Calculated properties

Compound & Space group & System & Functional & Transition-state energy ETS for dissociative adsorption of NH3 (ML force field for both relaxation and energies) [eV] & ΔE_ads of undissociated NH3 (relaxed and computed with an ML potential) [eV] & MLIP energy of adjacent coadsorbed NH3 fragments (MLIP-relaxed structures) [eV] \\
\hline
TiNiP & Pnma & (210) slab & PET-MAD & -0.12 & -1.26 & -1.42 \\
Ni3ZnN & Pm-3m & (100) slab & PET-MAD & 0.19 & -1.22 & -1.13 \\
SrNi3Zn2 & P6/mmm & (10-10) slab & PET-MAD & -0.82 & -1.27 & -1.78 \\
KNa2 & P6_3/mmc & (10-10) slab & PET-MAD & 1.15 & -0.43 & -0.37 \\
TmNiBC & P4/nmm & (001) slab & PET-MAD & -0.08 & -0.77 & -0.28 \\